DFT results

Measurements on undoped WO3 (monoclinic) find a band gap of 2.6 eV (approximate value).
Q: What does r²SCAN give for Se incorporated on the W sublattice (Se_W) in alpha-tungstic oxide [P4/nmm] (substitution level 1/8)?
A: The theoretical largest Eg near the Fermi energy is 1.716 eV and the theoretical E_LUMO − E_HOMO is 1.716 eV.